Calculated properties

* anhydrite (calcium sulphate) [Cmcm], neutral O vacancy (site 2 of 2), 36-atom cell, from the pure elements: SevenNet-0 (machine-learned potential) defect formation energy 3.0 eV
* B2 CuPd(110) slab, 10.5 Å film: PBEsol (remark: doubtful) density of states within about 0.2 eV of the Fermi level 0.752 states/eV per atom